Relaxed structures from a DFT study of Be on In's site next to Se on P's site in InP (F-43m)

They can include metastable forms, forms that only their symmetry keeps from distorting, and reference structures, such as a clean host or a free molecule. Many lattices were held, and may come from another functional. Learned potentials proposed many of the starting structures, and made any amorphous part.

A supercell with the defect (1 Be, 107 In, 107 P and 1 Se atoms), relaxed in r2SCAN:
216
Lattice="0 0 17.7201 0 17.7203 0 -17.7203 0 0" pbc="T T T"
In -14.834 2.886 0.015
In -11.836 5.885 0.001
In -0.003 11.808 0.003
In -5.913 17.718 0.003
P -16.412 1.31 1.29
Se -1.334 16.387 1.332
P -10.34 1.478 1.475
P -4.421 1.487 1.451
P -13.327 4.393 1.462
P -7.382 4.428 1.471
P -1.472 4.425 1.471
P -16.242 7.381 1.475
P -10.348 7.373 1.471
P -4.427 7.378 1.476
P -13.293 10.339 1.471
P -7.381 10.339 1.476
P -1.476 10.328 1.476
P -16.234 13.3 1.452
P -10.343 13.294 1.476
P -4.417 13.304 1.486
P -13.297 16.249 1.471
P -7.392 16.245 1.476
In -14.833 0.035 2.855
In -17.687 2.889 2.855
In -11.828 2.95 2.948
In -5.903 2.956 2.946
In -14.77 5.892 2.948
In -8.862 5.902 2.95
In -2.947 5.898 2.946
In -11.819 8.858 2.95
In -14.765 11.818 2.947
In -2.949 11.8 2.949
In -11.824 14.775 2.946
In -5.921 14.771 2.949
In -8.869 0.005 2.954
In -2.982 0.06 2.98
In -17.715 8.852 2.954
In -5.906 8.854 2.951
In -8.867 11.815 2.951
In -17.663 14.741 2.98
P -13.332 1.462 4.388
P -7.379 1.477 4.423
P -1.452 1.486 4.421
P -16.259 4.389 4.388
P -10.343 4.425 4.425
P -4.427 4.428 4.427
P -13.296 7.377 4.425
P -7.385 7.379 4.428
P -1.476 7.377 4.427
P -16.243 10.342 4.424
P -10.341 10.336 4.428
P -4.43 10.336 4.43
P -13.292 13.293 4.427
P -7.385 13.29 4.43
P -1.485 13.304 4.416
P -10.343 16.245 4.427
P -4.416 16.235 4.416
P -16.234 16.268 4.42
In -11.837 0.006 5.882
In -5.902 0.004 5.901
In -14.772 2.949 5.89
In -8.861 2.952 5.902
In -2.947 2.956 5.902
In -17.715 5.884 5.882
In -11.815 5.905 5.906
In -5.907 5.903 5.906
In -14.769 8.859 5.902
In -8.862 8.858 5.903
In -2.951 8.854 5.905
In -17.716 11.819 5.901
In -11.817 11.814 5.906
In -5.909 11.812 5.908
In -14.765 14.774 5.902
In -8.867 14.77 5.905
In -2.949 14.771 5.92
In -0.003 17.717 5.913
P -16.243 1.477 7.382
P -10.347 1.472 7.373
P -4.424 1.477 7.378
P -13.296 4.424 7.376
P -7.383 4.425 7.383
P -1.472 4.428 7.381
P -16.248 7.373 7.373
P -10.338 7.383 7.384
P -4.428 7.379 7.385
P -13.295 10.337 7.383
P -7.385 10.336 7.384
P -1.475 10.339 7.381
P -16.243 13.297 7.379
P -10.341 13.292 7.385
P -4.43 13.29 7.384
P -13.293 16.249 7.381
P -7.381 16.245 7.381
P -1.476 16.244 7.392
In -14.768 0.003 8.863
In -8.864 0.004 8.864
In -2.954 0.005 8.868
In -17.718 2.952 8.863
In -11.818 2.951 8.86
In -5.902 2.952 8.861
In -14.769 5.902 8.86
In -8.861 5.902 8.86
In -2.95 5.902 8.862
In -17.717 8.856 8.864
In -11.819 8.86 8.86
In -5.904 8.858 8.862
In -14.769 11.818 8.861
In -8.862 11.817 8.862
In -2.951 11.815 8.866
In -17.715 14.766 8.868
In -11.819 14.77 8.862
In -5.905 14.769 8.866
P -13.293 1.478 10.341
P -7.373 1.472 10.347
P -1.475 1.478 10.34
P -16.243 4.427 10.341
P -10.337 4.426 10.337
P -4.425 4.424 10.344
P -13.294 7.383 10.337
P -7.384 7.382 10.338
P -1.471 7.373 10.347
P -16.249 10.347 10.347
P -10.338 10.336 10.338
P -4.428 10.336 10.341
P -13.296 13.295 10.343
P -7.385 13.292 10.341
P -1.476 13.293 10.343
P -16.242 16.245 10.34
P -10.347 16.249 10.347
P -4.427 16.245 10.343
In -17.716 0.004 11.821
In -11.836 -0.001 11.835
In -5.882 0.006 11.837
In -14.771 2.95 11.823
In -2.948 2.95 11.829
In -8.86 2.951 11.818
In -11.815 5.906 11.814
In -5.906 5.905 11.815
In -0.001 5.884 11.836
In -14.769 8.86 11.818
In -8.861 8.86 11.818
In -2.95 8.858 11.818
In -17.715 11.838 11.837
In -11.815 11.814 11.815
In -5.907 11.814 11.817
In -14.77 14.772 11.828
In -8.862 14.77 11.818
In -2.947 14.774 11.823
P -16.244 1.477 13.3
P -10.342 1.478 13.292
P -4.388 1.461 13.332
P -13.29 4.431 13.289
P -7.376 4.424 13.296
P -1.462 4.393 13.327
P -16.243 7.379 13.293
P -10.337 7.383 13.294
P -4.425 7.377 13.296
P -13.296 10.344 13.296
P -7.383 10.337 13.295
P -1.472 10.339 13.292
P -16.259 13.332 13.331
P -10.344 13.295 13.295
P -4.427 13.293 13.292
P -7.381 16.249 13.292
P -1.471 16.249 13.295
P -13.327 16.258 13.327
In -8.864 0.003 14.767
In -2.854 0.034 14.833
In -11.824 2.95 14.77
In -5.89 2.949 14.771
In -0.015 2.885 14.835
In -14.771 5.897 14.77
In -8.86 5.902 14.769
In -2.948 5.892 14.77
In -17.718 8.857 14.768
In -11.818 8.861 14.769
In -5.902 8.859 14.768
In -14.772 11.83 14.771
In -8.861 11.818 14.768
In -2.947 11.818 14.764
In -11.828 14.772 14.77
In -5.903 14.774 14.764
In -17.687 14.865 14.832
In -14.834 17.705 14.834
P -13.3 1.477 16.243
P -7.382 1.477 16.243
P -16.244 4.42 16.243
P -10.342 4.428 16.242
P -13.293 7.379 16.242
P -7.373 7.373 16.248
P -1.475 7.38 16.242
P -16.243 10.338 16.243
P -10.347 10.348 16.248
P -4.424 10.342 16.243
P -7.379 13.297 16.243
P -1.452 13.299 16.234
P -10.34 16.245 16.242
P -4.422 16.269 16.233
P -4.388 4.388 16.259
P -13.332 13.332 16.258
P -1.288 1.307 16.413
P -16.412 16.43 16.41
Be -17.625 0.091 17.629
In -11.822 0.004 17.716
In -2.854 2.888 17.686
In -8.864 2.953 17.717
In -17.716 5.899 17.716
In -5.882 5.883 17.714
In -14.768 8.857 17.717
In -8.864 8.857 17.717
In -2.954 8.852 17.715
In -11.837 11.838 17.714
In -5.902 11.819 17.715
In -2.982 14.74 17.66
In -8.869 14.766 17.715
In -14.833 14.865 17.685

A supercell with the defect (108 In, 107 P and 1 Se atoms, charge +1), relaxed in r2SCAN:
216
Lattice="0 0 17.7201 0 17.7203 0 -17.7203 0 0" pbc="T T T"
In -5.93 -0.001 0.001
In -8.864 2.957 -0.001
In -2.953 2.977 0.002
In -5.909 5.91 0
In -14.764 8.857 -0.001
In -11.811 11.811 0
In -0.002 11.792 0.002
In -14.744 14.767 0.003
P -16.227 1.493 1.495
P -10.337 1.478 1.477
P -4.445 1.491 1.459
P -13.285 4.435 1.481
P -7.389 4.435 1.473
P -1.477 4.442 1.477
P -16.242 7.383 1.477
P -10.337 7.384 1.477
P -4.432 7.383 1.477
P -13.285 10.332 1.474
P -7.387 10.333 1.48
P -1.476 10.325 1.477
P -16.23 13.276 1.461
P -10.337 13.288 1.477
P -4.444 13.276 1.494
P -13.278 16.243 1.477
P -7.395 16.244 1.476
Se -1.475 16.246 1.475
In -8.868 0.004 2.958
In -3.051 0.095 3.049
In -11.811 2.955 2.955
In -5.922 2.969 2.959
In -0.003 2.976 2.953
In -14.765 5.91 2.955
In -8.862 5.909 2.956
In -2.958 5.914 2.957
In -17.716 8.853 2.959
In -11.812 8.858 2.957
In -5.909 8.855 2.956
In -14.753 11.799 2.959
In -8.865 11.811 2.956
In -2.95 11.792 2.95
In -17.628 14.672 3.048
In -11.807 14.763 2.958
In -5.929 14.77 2.95
In -14.744 17.717 2.953
P -13.287 1.479 4.433
P -7.385 1.477 4.43
P -1.46 1.491 4.445
P -16.241 4.433 4.433
P -10.337 4.431 4.431
P -4.431 4.431 4.43
P -13.289 7.383 4.432
P -7.384 7.383 4.431
P -1.477 7.383 4.433
P -16.243 10.335 4.431
P -10.337 10.336 4.432
P -4.432 10.335 4.432
P -13.289 13.289 4.431
P -7.385 13.288 4.432
P -1.493 13.276 4.444
P -10.337 16.243 4.433
P -4.444 16.227 4.444
P -16.23 16.259 4.444
In -11.811 0 5.909
In -5.921 0.006 5.921
In -14.765 2.955 5.909
In -8.861 2.957 5.909
In -2.959 2.968 5.921
In -11.813 5.908 5.909
In -5.909 5.908 5.909
In 0 5.909 5.909
In -14.763 8.859 5.909
In -8.861 8.859 5.908
In -2.956 8.855 5.909
In -17.714 11.799 5.921
In -11.812 11.811 5.909
In -5.909 11.811 5.909
In -14.753 14.761 5.922
In -8.865 14.764 5.909
In -2.95 14.77 5.928
In -0.002 17.718 5.928
P -16.241 1.479 7.386
P -10.337 1.478 7.384
P -4.431 1.477 7.385
P -13.29 4.43 7.383
P -7.384 4.431 7.384
P -1.473 4.435 7.388
P -16.242 7.383 7.384
P -10.337 7.383 7.384
P -4.432 7.383 7.384
P -13.289 10.336 7.384
P -7.384 10.336 7.384
P -1.48 10.333 7.387
P -16.243 13.289 7.385
P -10.337 13.289 7.384
P -4.432 13.288 7.385
P -13.285 16.247 7.388
P -7.387 16.24 7.387
P -1.476 16.244 7.395
In -14.763 0.001 8.863
In -8.863 0.002 8.863
In -2.959 0.004 8.867
In -11.813 2.956 8.862
In -5.909 2.957 8.861
In 0.001 2.957 8.863
In -14.764 5.907 8.862
In -8.861 5.907 8.861
In -2.956 5.909 8.861
In -17.718 8.858 8.863
In -11.813 8.859 8.861
In -5.908 8.859 8.861
In -14.763 11.811 8.861
In -8.861 11.812 8.861
In -2.956 11.811 8.865
In -17.716 14.762 8.867
In -11.812 14.763 8.862
In -5.909 14.764 8.865
P -13.289 1.478 10.337
P -7.384 1.478 10.336
P -1.477 1.478 10.337
P -16.242 4.431 10.337
P -10.337 4.431 10.337
P -4.432 4.431 10.337
P -13.29 7.383 10.337
P -7.384 7.383 10.337
P -1.477 7.383 10.337
P -16.242 10.336 10.337
P -10.337 10.336 10.337
P -4.432 10.336 10.337
P -13.289 13.289 10.337
P -7.384 13.289 10.337
P -1.477 13.288 10.337
P -16.242 16.243 10.337
P -10.337 16.243 10.337
P -4.432 16.243 10.337
In -17.716 0.005 11.807
In -11.811 0.003 11.811
In -5.909 0 11.81
In -14.764 2.956 11.811
In -8.862 2.956 11.813
In -2.955 2.956 11.81
In -17.717 5.909 11.811
In -11.812 5.908 11.812
In -5.909 5.908 11.812
In -14.764 8.858 11.813
In -8.861 8.859 11.813
In -2.956 8.859 11.811
In -11.812 11.811 11.813
In -5.909 11.811 11.813
In 0 11.811 11.811
In -14.765 14.766 11.81
In -8.862 14.764 11.811
In -2.958 14.763 11.806
P -16.243 1.477 13.288
P -10.337 1.478 13.289
P -4.433 1.48 13.287
P -13.29 4.431 13.289
P -7.383 4.431 13.29
P -1.481 4.435 13.285
P -16.242 7.383 13.289
P -10.337 7.383 13.289
P -4.432 7.383 13.289
P -13.29 10.337 13.29
P -7.384 10.336 13.289
P -1.473 10.332 13.285
P -16.241 13.288 13.288
P -10.337 13.289 13.289
P -4.431 13.29 13.289
P -13.285 16.239 13.285
P -7.389 16.247 13.285
P -1.477 16.244 13.278
In -0.002 14.768 14.744
In -2.953 17.718 14.744
In -14.751 0.007 14.751
In -8.863 0.001 14.763
In -17.714 2.969 14.751
In -11.812 2.956 14.764
In -5.909 2.955 14.765
In -14.764 5.909 14.764
In -8.862 5.907 14.764
In -2.955 5.91 14.764
In -11.813 8.858 14.764
In -5.909 8.86 14.763
In 0.001 8.857 14.763
In -14.765 11.811 14.765
In -8.861 11.811 14.763
In -2.958 11.799 14.752
In -11.811 14.766 14.765
In -5.922 14.762 14.752
P -13.288 1.477 16.243
P -7.387 1.479 16.241
P -1.494 1.492 16.228
P -16.243 4.432 16.242
P -10.337 4.431 16.242
P -4.433 4.433 16.24
P -13.289 7.383 16.242
P -7.384 7.384 16.242
P -1.477 7.383 16.242
P -16.242 10.334 16.241
P -10.337 10.336 16.242
P -4.43 10.336 16.243
P -13.287 13.287 16.241
P -7.385 13.29 16.243
P -1.46 13.276 16.23
P -16.227 16.226 16.228
P -10.337 16.244 16.242
P -4.445 16.261 16.229
In -17.619 0.101 17.619
In -3.05 14.671 17.626
In -11.807 0.005 17.715
In -14.751 2.969 17.713
In -17.716 5.913 17.715
In -11.811 5.909 17.717
In -8.863 8.858 17.718
In -2.959 8.853 17.716
In -5.921 11.799 17.714
In -8.868 14.762 17.716
